When Ti5VNiPd (Pmm2) is calculated with PBEsol, the near-Fermi-level density of states (DOS, window half-width ≈ 0.2 eV) is 1.112 states/eV per atom.

We ran PBEsol+SOC on MnCo5Ni2 (I4/mmm) (on the lattice of MnCo5Pt2) and found that its near-Fermi-level density of states (DOS, window half-width ≈ 0.2 eV) is 1.187 states/eV per atom, its maximum local spin moment is 3.232 μ_B and its largest magnitude of the atomic orbital moment μL is 0.100 μ_B.